First-principles data

Compound, System, Method, Remark, Result
"hydroxylated anatase TiO2(001), with 4.7 terminal OH per nm²", "N atom (in C12H30N3Ti; bonded to 2 C and Ti; one of 3 alike) of the adsorbed product of the step O-H* + Ti(NEt2)4 → O-Ti(NEt2)3* + HNEt2, coverage 0.78 per nm²", r²SCAN+rVV10, the real surface's full reconstruction is left out; the product may have lower forms, shortest N–C bond 1.45 Å; max. N-C bond distance 1.47 Å; d(N–Ti) 1.89 Å; height above the topmost non-hydrogen atom of the adsorbate-free surface 3.0 Å
bare AlN(10-10), "N atom (bonded to 2 C and Hf) of intact adsorbed Hf(NMe2)4, coverage 0.59 per nm²", r²SCAN+rVV10, "partly dissociated, with a bond stretched by over 18%", shortest N–C bond 1.44 Å; max. N-C bond distance 1.45 Å; d(N–Hf) 2.04 Å; height above the topmost non-hydrogen atom of the adsorbate-free surface 3.8 Å